| crystal | method | remark | adsorption energy from the free atom, once it has entered or rearranged the surface [eV] |
|---|---|---|---|
| a single Mo adatom on Cu(111) with Pb in a quarter of its top layer | r²SCAN+rVV10 | this method missed its lab check on metal adatoms; functionals disagree on its spin; the added element's arrangement is assumed; one such structure, met by chance | -3.340 |
| a single Pt adatom on Ru(0001), with a full layer of H in fcc hollows | r²SCAN+rVV10 | this method missed its lab check on metal adatoms; a lower site may have been missed; one such structure, met by chance | -4.665 |